DFT results

Task: estimate the r2SCAN meta-GGA result for AlN (P63mc) with Te on 6.25% of the N sites (3.0×10²¹ cm⁻³) (periodic array of neutral dopants, at the undoped r2SCAN lattice, no spin-orbit coupling) (remark: not checked against measurements; the structure may be peculiar to so small a cell).
Answer: calculated mean energy of the third-lowest minority-spin impurity band in the gap (above the valence band edge) 4.26 eV, calculated bottom of the third-lowest minority-spin impurity band in the gap (above the valence band edge) 3.63 eV, calculated top of the third-lowest minority-spin impurity band in the gap (above the valence band edge) 4.55 eV, filling of the third-lowest minority-spin impurity band in the gap 0.0 %, share on Te of the third-lowest minority-spin impurity band in the gap 1 % and share on Te's neighbors of the third-lowest minority-spin impurity band in the gap 41 %

Task: estimate the DFT (PBEsol) result for polar orthorhombic (Pca21) HfO2 with C on 3.12% of the anion sites and compensating vacancies on 3.12% of the O sites (stress-free, Hf32C2O60 cell).
Answer: average clamped static dielectric constant 24.0, static dielectric constant for E ∥ a (long axis), clamped cell 20.9, static dielectric constant along b at fixed strain 26.3 and ε_c at fixed strain (static, polar axis) 24.8

Q: What does harmonic transition-state theory on rev-vdW-DF2 give for the dissociation of adsorbed CH3OH to adsorbed CH3 and OH on the Mo(321) surface with CO preadsorbed at a coverage of 9.0 nm⁻² (1.11 nm² cell) (remark: this method missed its lab check on clean surfaces' barriers; the layer has a lower arrangement that the search missed; the search may have missed a lower arrangement of the layer; the barrier may be too low, as DFT didn't follow the whole path)?
A: The log10 of the forward rate constant in s⁻¹ at 200 °C is -1.3, the log10 of the forward rate constant in s⁻¹ at 300 °C is 1.4, the log10 of the forward rate constant in s⁻¹ at 400 °C is 3.3 and the log10 of the reactive sticking probability at 300 °C, assuming no blocking by the layer is -5.7.

Task: estimate the rev-vdW-DF2 result for the Ta(CH3)3Cl2* → Ta(CH2)(CH3)2Cl2* + H* step on Si-terminated TaSi2(10-12) at a CH3 precoverage of 6.5 nm⁻² (1.53 nm² cell) (remark: this method missed its lab check on clean surfaces' barriers; the surface itself rearranges; the layer rearranges into a higher form than its reference, and a lower one may exist; a lower path, on which other bonds change too, may exist).
Answer: forward barrier E_a,fwd, referenced to the adsorbed reactant 1.58 eV and apparent activation energy relative to the gas-phase reactant 1.11 eV

Task: estimate the transition-state theory with Eckart tunneling on PW6B95-D3(BJ)//ωB97X-D3(BJ) result for the protonolysis reaction TaF5 + CH3C(O)OH → Ta(CH3C(O)O)F4 + HF in the gas phase (remark: the same calculation in ωB97M-V missed its lab check on rates; overstated, as the saddle lies below the reactants).
Answer: log₁₀ of the rate coefficient in cm³ molecule⁻¹ s⁻¹ at 100 °C in the high-pressure limit -13.1, log₁₀ of the rate coefficient in cm³ molecule⁻¹ s⁻¹ at 200 °C in the high-pressure limit -13.5, log₁₀ of the rate coefficient in cm³ molecule⁻¹ s⁻¹ at 300 °C in the high-pressure limit -13.7 and log₁₀ of the rate coefficient in cm³ molecule⁻¹ s⁻¹ at 400 °C in the high-pressure limit -13.8

Task: estimate the rev-vdW-DF2//r2SCAN+rVV10 result for the ligand transfer F* + Al(CH3)3 → CH3* + AlF(CH3)2, which hands CH3 to a top Al atom (originally bonded to 5 F) on (11-20) facet of α-AlF3 (1.39 nm² cell) (remark: not checked against measurements).
Answer: most strongly bound state energy found, relative to the isolated reactants -2.45 eV and E(separated products) − E(most strongly bound state found) 2.10 eV

Q: What does r2SCAN meta-GGA give for an O atom (bonded to 3 Ga; 2.84 Å from the defect) at interstitial H (charge +1; as a hydroxyl; nearest metals Ga at 2.3 Å, Ga at 2.4 Å, Ga at 2.5 Å, Ga at 2.6 Å and Ga at 3.4 Å) in non-crystalline Ga-Zn oxide of metal composition Ga:Zn = 5:1 (remark: such values missed their lab check; a learned potential made the glass; includes a lasting rearrangement of the glass)?
A: The ¹⁷O C_Q is 5.90 MHz and the asymmetry η_Q of the quadrupole coupling tensor is 0.35.

Q: What does HSE06 hybrid DFT give for F on O's site in amorphous Ga-Zn oxide (Ga:Zn = 1:2) (at an O site originally bonded to Ga at 1.86 Å, Ga at 1.88 Å, Zn at 1.96 Å) (remark: a learned potential made the glass; not checked against measurements; one site in one model; one of its charges may have a lower form)?
A: The (+/−) thermodynamic transition level below the conduction band edge is -0.42 eV.